Computed values

ZrTi5C6 (zirconium titanium carbide) (P-3m1, No. 164), neutral Va_Ti (site 3 of 3), 48-atom cell
functional: r²SCAN
remark: doubtful: the cell's symmetry or starting geometry may have kept it from a lower structure
mean outward displacement of first-shell atoms from the defect site: 0.066 Å
maximum change in position of a host atom: 0.066 Å

B7P4AsSb2 (Cm, No. 8), neutral Va_B (site 3 of 7), 42-atom cell
functional: r²SCAN
mean outward displacement of first-shell atoms from the defect site: -0.062 Å
maximum change in position of a host atom: 0.395 Å

Ti2CuSn intermetallic (P4/mmm, No. 123), neutral Sn_Ti, 32-atom cell
functional: r²SCAN
mean outward displacement of first-shell atoms from the defect site: 0.045 Å
maximum change in position of a host atom: 0.100 Å

V4W5 intermetallic (I4/mmm, No. 139), neutral W_V, 27-atom cell
functional: r²SCAN
mean outward displacement of first-shell atoms from the defect site: 0.015 Å
maximum change in position of a host atom: 0.020 Å

AgRhSnS4 (Imma), neutral Rh vacancy, 28-atom cell
functional: r²SCAN
mean outward displacement of first-shell atoms from the defect site: 0.140 Å
maximum change in position of a host atom: 0.157 Å

BaSr2Ti3O9 (barium strontium titanium oxide) (P-3m1, No. 164), neutral Va_O (site 1 of 2), 30-atom cell
functional: r²SCAN
mean outward displacement of first-shell atoms from the defect site: 0.126 Å
maximum change in position of a host atom: 0.147 Å

VWRh6 intermetallic (P-6m2, No. 187), neutral Va_Rh (site 1 of 2), 24-atom cell
functional: r²SCAN
mean outward displacement of first-shell atoms from the defect site: -0.036 Å
maximum change in position of a host atom: 0.054 Å

ordered Cd0.75Hg0.25Te (P3m1, No. 156), neutral Va_Cd (site 3 of 3), 32-atom cell
functional: r²SCAN
mean outward displacement of first-shell atoms from the defect site: -0.185 Å
maximum change in position of a host atom: 0.250 Å

Ti2WAl (P4/mmm), neutral Al-on-W antisite, 32-atom cell
functional: r²SCAN
mean outward displacement of first-shell atoms from the defect site: 0.020 Å
maximum change in position of a host atom: 0.049 Å

ordered Ge0.75Si0.25 (Pm, No. 6), neutral Va_Ge (site 3 of 12), 64-atom cell
functional: r²SCAN
mean outward displacement of first-shell atoms from the defect site: -0.281 Å
maximum change in position of a host atom: 0.419 Å

TiPt4Se5Te5 (P3m1), neutral Te vacancy (site 3 of 5), 45-atom cell
functional: r²SCAN+D3(BJ)
mean outward displacement of first-shell atoms from the defect site: -0.088 Å
maximum change in position of a host atom: 0.209 Å

Cd4SnGeO8 (C2/m, No. 12), neutral Va_O (next to 3 Cd and 1 Sn), 28-atom cell
functional: HSE
mean outward displacement of first-shell atoms from the defect site: -0.165 Å
maximum change in position of a host atom: 0.406 Å

NaAu3ZrTe4 (P-43m), neutral Zr-on-Na antisite, 36-atom cell
functional: r²SCAN
mean outward displacement of first-shell atoms from the defect site: -0.144 Å
maximum change in position of a host atom: 0.144 Å

Cs2SrCdCl6 (cesium strontium cadmium chloride) (Fm-3m, No. 225), neutral Va_Sr, 40-atom cell
functional: r²SCAN
mean outward displacement of first-shell atoms from the defect site: 0.092 Å
maximum change in position of a host atom: 0.124 Å

Ca2LaZn2Ga2 intermetallic (R-3m, No. 166), neutral Ga_Zn, 28-atom cell
functional: r²SCAN
mean outward displacement of first-shell atoms from the defect site: 0.021 Å
maximum change in position of a host atom: 0.050 Å

Ti2NbRu6Al3 (C2/m), neutral Ru vacancy (next to 4 Al, 2 Nb and 2 Ti), 24-atom cell
functional: r²SCAN
mean outward displacement of first-shell atoms from the defect site: -0.023 Å
maximum change in position of a host atom: 0.061 Å

MgPd2Cu intermetallic (P4/mmm, No. 123), neutral Pd_Mg, 32-atom cell
functional: r²SCAN
mean outward displacement of first-shell atoms from the defect site: 0.004 Å
maximum change in position of a host atom: 0.042 Å

Pb7S3SeTe3 (Cm, No. 8), neutral Va_Pb (site 6 of 7), 42-atom cell
functional: r²SCAN
mean outward displacement of first-shell atoms from the defect site: 0.182 Å
maximum change in position of a host atom: 0.206 Å

BaIr4Ge6 (barium iridium germanide) (I-42m, No. 121), neutral Va_Ge (site 2 of 2), 33-atom cell
functional: r²SCAN
mean outward displacement of first-shell atoms from the defect site: -0.016 Å
maximum change in position of a host atom: 2.695 Å

Ba2YbTaO6 (barium ytterbium tantalum oxide) (I4/mmm, No. 139), neutral Va_Ba, 30-atom cell
functional: r²SCAN
mean outward displacement of first-shell atoms from the defect site: 0.076 Å
maximum change in position of a host atom: 0.119 Å

ordered In0.6Ga0.4N (Imm2, No. 44), neutral Va_N (site 1 of 3), 30-atom cell
functional: r²SCAN
mean outward displacement of first-shell atoms from the defect site: 0.003 Å
maximum change in position of a host atom: 0.227 Å

Hf2Zr3C2N3 (Cm, No. 8), neutral Va_C (next to 6 Zr), 30-atom cell
functional: r²SCAN
mean outward displacement of first-shell atoms from the defect site: 0.098 Å
maximum change in position of a host atom: 0.105 Å

TaPd14Cu (P4/mmm), neutral Pd vacancy (site 3 of 5), 32-atom cell
functional: r²SCAN
mean outward displacement of first-shell atoms from the defect site: -0.028 Å
maximum change in position of a host atom: 0.047 Å

Mg3CdZn4S8 (magnesium cadmium zinc sulfide) (Cm, No. 8), neutral Va_S (site 8 of 8), 32-atom cell
functional: r²SCAN
mean outward displacement of first-shell atoms from the defect site: -0.161 Å
maximum change in position of a host atom: 0.943 Å

ZrTi3Au4 (P4mm), neutral Zr vacancy, 32-atom cell
functional: r²SCAN
mean outward displacement of first-shell atoms from the defect site: -0.097 Å
maximum change in position of a host atom: 0.361 Å

ordered Cs1.5Rb0.5S (P-4m2, No. 115), neutral Va_Cs (site 3 of 3), 24-atom cell
functional: r²SCAN
mean outward displacement of first-shell atoms from the defect site: 0.109 Å
maximum change in position of a host atom: 0.282 Å

ZrTiNbN3 (zirconium titanium niobium nitride) (I4mm, No. 107), neutral Nb_Zr, 30-atom cell
functional: r²SCAN
mean outward displacement of first-shell atoms from the defect site: -0.004 Å
maximum change in position of a host atom: 0.068 Å

Co3AsO8 (R-3m, No. 166), neutral Va_As, 48-atom cell
functional: r²SCAN
mean outward displacement of first-shell atoms from the defect site: 0.161 Å
maximum change in position of a host atom: 0.203 Å

AgCd2GaS2Se2 (Pm), neutral S vacancy (next to 2 Cd and 2 Ga), 32-atom cell
functional: r²SCAN
mean outward displacement of first-shell atoms from the defect site: -0.188 Å
maximum change in position of a host atom: 1.050 Å

Ca6PtO8 (Fm-3m), neutral O vacancy (6-fold site), 30-atom cell
functional: GGA-PBEsol
mean outward displacement of first-shell atoms from the defect site: 0.048 Å
maximum change in position of a host atom: 0.059 Å

TiRhPdCu intermetallic (Pmmm, No. 47), neutral Pd_Ti, 32-atom cell
functional: r²SCAN
mean outward displacement of first-shell atoms from the defect site: 0.026 Å
maximum change in position of a host atom: 0.085 Å

ordered GeS0.25Se0.75 (Pc, No. 7), neutral Se_S, 32-atom cell
functional: r²SCAN+rVV10
mean outward displacement of first-shell atoms from the defect site: 0.078 Å
maximum change in position of a host atom: 0.084 Å